Crystal; Space group; Functional; Computed largest spacing between adjacent energy levels near the Fermi level [eV]; Computed energy gap between occupied and unoccupied states [eV]; expt.
cubic Sc2O3; Ia-3; HSE12s; 6.172; 6.172; band gap = 6.3 eV (bixbyite)